Computed values

C₁₅H₁₈INO (No. 2)
functional: r2SCAN+rVV10 shifted to the HSE06 gap
direct-transition absorption onset at α = 1 × 10⁴ cm⁻¹: 4.04 eV
calculated absorption edge offset above E_g: 0.03 eV
direct-transition absorption onset at α = 10 × 10⁴ cm⁻¹: 4.62 eV
linear absorption coefficient (direct transitions, 589 nm): 0.00 per μm
ideal solar conversion efficiency of a 0.5 micron thick PV cell without phonon-assisted absorption: 0.0 %

beta-HfMo₂O₈ (No. 15)
functional: r2SCAN
m_e* at 13° from c: 1.2 m_e
electron effective mass at 13° from the normal to the bc plane: 2.6 m_e
m_e* along b: 2.9 m_e